Crystal	Symmetry	Case	Method	Remark	Result
zinc-blende SiGe	F-43m	Ag on Si's site, an ordered alloy, net spin 2 μB at charge +1 and 1 μB at charge 0	HISS	the spin is unsure; such values missed their lab check	structural relaxation energy of the q = +1 state from the atomic positions of the q = 0 state 0.07 eV; Huang–Rhys factor S for relaxation in charge state +1 from the geometry of charge state 0 4.9; ħΩ (charge +1, +1/0 configuration coordinate) 15 meV; structural relaxation energy of the q = 0 state from the atomic positions of the q = +1 state 0.07 eV; Huang–Rhys factor S for relaxation in charge state 0 from the geometry of charge state +1 4.9; ħΩ (charge 0, +1/0 configuration coordinate) 14 meV
the gas-phase protolysis WBr3I2 + HI → WBr2I3 + HBr	-	-	ωB97M-V//ωB97X-D3(BJ)	-	Eckart transmission coefficient for the highest-energy transition state at 100 °C 1.2; Eckart transmission coefficient for the highest-energy transition state at 200 °C 1.1; Eckart transmission coefficient for the highest-energy transition state at 300 °C 1.1; Eckart transmission coefficient for the highest-energy transition state at 400 °C 1.1
Ga-Zn-O in the amorphous phase (Ga:Zn at. ratio 2:1)	-	O atom (neighbours Ga at 1.80 Å (which has 4 O), Ga at 1.83 Å (4 O), Zn at 2.22 Å (5 O); 3.14 Å from the defect) at an O vacancy holding one H (charge +1; as H on metal; the missing O was bonded to 3 Ga; nearest metals Ga at 1.8 Å, Ga at 1.9 Å, Ga at 2.8 Å, Ga at 3.5 Å and Ga at 3.7 Å)	HSE06 ΔSCF on r2SCAN geometries	not checked against measurements; a learned potential made the glass; includes a lasting rearrangement of the glass; without the cell's charged background, about 0.2 eV higher per unit of positive charge	EB(O 1s) − ⟨EB(O 1s, defect-free film)⟩ -0.24 eV
hydroxylated m-ZrO2(-111) at a bridging OH coverage of 4.5 nm⁻²	-	surface O atom (bonded to H and Zr, and to Si of the adsorbate; 0.9 Å above the adsorbate-free surface's top heavy atom) beside intact adsorbed Si(nPr)Cl3, θ = 0.75 nm⁻²	r2SCAN ΔSCF on r2SCAN+rVV10 geometries	its lab check passed, but had no case like this; partly dissociated, with a bond stretched by over 18%; at best metastable, as a reacted form is lower; a bond of the surface opens	binding energy Eb of the oxygen 1s level with respect to the vacuum level of the surface without adsorbates (calibrated to one measured line) 537.20 eV; O 1s core-level shift with respect to the substrate line 2.54 eV; O 1s CLS in the initial-state approximation, relative to the substrate peak 1.19 eV; core-hole screening contribution to the O 1s BE shift relative to the substrate signal 1.35 eV
the reaction Ni(CH2CHCH2)2* → Ni(CH2CHCH2)(CH2CHCH)* + H* on Ni/Si-terminated NiSi(111) precovered with 2.6 Si per nm²	-	1.16 nm² cell	harmonic transition-state theory on r2SCAN+rVV10//rev-vdW-DF2	the same calculation in rev-vdW-DF2 missed its lab check on clean surfaces' barriers; the barrier may be too low, as DFT didn't follow the whole path; may be too fast, as any rise to the separated fragments isn't counted	200 °C forward rate constant, log10(k/s⁻¹) -0.6; 300 °C forward rate constant, log10(k/s⁻¹) 1.7; 400 °C forward rate constant, log10(k/s⁻¹) 3.4; log10 of the probability of reaction per surface impingement from the gas at 300 °C 0.0
amorphous SiO2 slab bearing 4.1 OH per square nanometer of surface	-	band of the rock of CH3 bonded to C (2 modes per cell) at the reacting site after the step O-H* + SiMe3(NEt2) → O-SiMe2(NEt2)* + CH4, 1.5 nm² surface cell	rev-vdW-DF2	not checked against measurements; one small patch, and a learned potential made the glass; the product may have lower forms	absolute IR intensity A per cell (E-field perpendicular to the surface) 15 km/mol
clean (0001) surface of cobalt	-	surface Co atom (bonded to 9 Co, and to O of the adsorbate; 0.1 Å above the adsorbate-free surface's top heavy atom) beside reacted WOCl4 (split into Cl3OW (on Co) and Cl (on Co)), θ = 1.19 nm⁻²	r2SCAN on r2SCAN+rVV10 geometries	other products may be lower	initial-state Bader charge of Co (no core hole) 0.16 e; q_Bader(Co) with the core hole (hole charge included) 0.04 e; site-resolved Co spin moment in the electronic ground state 1.83 μB; Co atomic spin moment (core-hole state) 0.51 μB
MoO2Cl2 on a 2×2 GaAs(100) surface terminated in As dimers, one H per dimer	-	molecular adsorbate, areal density 0.78 nm⁻²	RPBE-D3//r2SCAN+rVV10	not checked against measurements	E_slab+ads − E_slab − E_ads,free -0.74 eV
2-atom zinc nucleus on the clean TiN(100) surface	-	putative global minimum, unreacted with the surface	r2SCAN+rVV10	this method missed its lab check	cluster binding energy per atom vs. separated adatoms on the surface (positive = bound) 0.21 eV; dissociation energy for loss of one atom as an isolated adatom 0.43 eV; E_form per atom (vs. bulk metal) 1.06 eV; Eb/n relative to isolated gas-phase atoms (positive = bound) 0.63 eV
loss of one Cl atom from adsorbed IrCl(CO)3 to the Ir(111) surface, leaving Ir(CO)3* and Cl*, at a boron precoverage of 21.3 atoms per nm²	-	supercell area of 1.03 nm²	optB88-vdW//rev-vdW-DF2	the same calculation in rev-vdW-DF2 missed its lab check on clean surfaces' barriers; the surface itself rearranges; the layer rearranges into a higher form than its reference, and a lower one may exist; the search may have missed a lower arrangement of the layer; no saddle, as the path falls straight to the products	energy of the highest point on the proposed path relative to the gas-phase reactant -2.17 eV
nickel (Ni)	Fm-3m	freestanding [110]-oriented nanowire, 0.87 nm in diameter,, periodic cell of 14 atoms, current parallel to the wire, at 300 K	RPBE on rescaled PBEsol geometries	not checked against measurements	G_ball 12.8 G₀; conductance per unit cross-section in the ballistic limit 1.59 ×10¹⁵ S/m²; area-normalized ballistic conductance relative to bulk 0.913; bulk-normalized conductivity (CRTA, same τ as bulk) 0.939; majority-spin fraction of the ballistic conductance 34 %
Si3H8 on Si-terminated TaSi2(10-12) with 11.8 preadsorbed Si atoms per nm²	-	supercell area of 1.53 nm²	rev-vdW-DF2	-	Si–H bond length in the adsorbate 1.50 Å; longest Si–Si bond in the adsorbed species 2.36 Å
isolated neutral Hf–Tl atom pair	-	lowest state identified, spin-unrestricted SCF	scalar-relativistic CCSD(T)	unlike r2SCAN's	excess of α over β electrons at an interatomic distance of 1.5 Å 3
amorphous-phase Ti48B12N40	-	melted and then quenched	DFT (PBEsol)	some light atoms bonded to each other; a learned potential made the glass	B-to-closest-B separation (typ.) 1.76 Å; typical distance from B to its nearest N neighbor 1.89 Å; typical distance from B to its nearest Ti neighbor 2.26 Å; N-to-closest-N separation (typ.) 2.67 Å; typical distance from N to its nearest Ti neighbor 1.99 Å; Ti-to-closest-Ti separation (typ.) 2.75 Å
aluminum nitride (AlN)	-	calcium atom occupying an aluminum lattice site complexed with a germanium atom occupying an aluminum lattice site, charge +1, spin 1/2, about C1 symmetry, nucleus: N with 4 Al at 1.86 to 1.91 Å, 2.78 Å from the atom with the most spin	hybrid DFT (HSE06)	-	a_iso(¹⁴N) 4.06 MHz; ¹⁴N dipolar HFCC A_dip (A∥ = A_iso + 2A_dip) 3.18 MHz; quadrupolar coupling constant CQ for nitrogen-14 -0.09 MHz; Voronoi atomic spin population ρ 0.055 electrons; s-projected spin magnetization within the atom's PAW sphere 0.002 electrons; atomic p spin population ρp (PAW sphere) 0.041 electrons
amorphous In-Zn oxide (In:Zn = 1:3)	-	Zn atom (bonded to 3 O; to 4 O without the defect; 3.53 Å from the defect) at interstitial H (charge -1; as H on metal; nearest metals Zn at 1.6 Å, Zn at 1.7 Å, Zn at 2.8 Å, Zn at 3.1 Å and Zn at 3.2 Å)	LAK on r2SCAN geometries	such values missed their lab check; a learned potential made the glass; usually not the lowest form at this charge; includes a lasting rearrangement of the glass	⁶⁷Zn NQCC (C_Q) 56.3 MHz